| Crystal | Space group | System | Method | Remark | Formation energy from the elements [eV per atom] |
|---|---|---|---|---|---|
| Ti₂SiAsTe₂ | P4̄m2, #115 | 2D sheet, 1 layer | r2SCAN+D3(BJ) | - | -0.67 |
| AlGa3TeS2Se | Cm | - | PET-OMAD-S+D3(BJ) (machine-learned potential) | - | -0.56 |
| SrSb2 | P21/m | - | hybrid DFT (HSE06) | doubtful: it includes the strain energy of another functional's geometry | -0.74 |
| ordered AgBS₀.₅Se₁.₅ | C2, #5 | - | vdW-DF-cx | doubtful: it includes the strain energy of another functional's geometry | -0.15 |
| YSc₂In₃Te₆ | C2/m, #12 | - | optB86b-vdW | doubtful: it includes the strain energy of another functional's geometry | -0.91 |
| Ag6GeSO8 | I41/amd | - | PBEsol+D3(BJ) | doubtful: it includes the strain energy of another functional's geometry | -0.72 |
| AgBSe₂ | P1̄, #2 | - | r2SCAN+D3(BJ) | - | -0.05 |
| ordered PbSnMg₀.₅Cd₀.₅Se₃ | C2, #5 | - | DFT-PBEsol | - | -0.58 |